First-principles data

tungsten disilicide, [001] step on the (110) surface, C11b structure, unreconstructed, one layer high
functional: RPBE on rescaled PBEsol geometries
remark: the same calculation in r2SCAN+rVV10 missed its lab check
line energy of an isolated step (extrapolated from terraces 4.5 to 11.3 Å wide): 99.8 meV/Å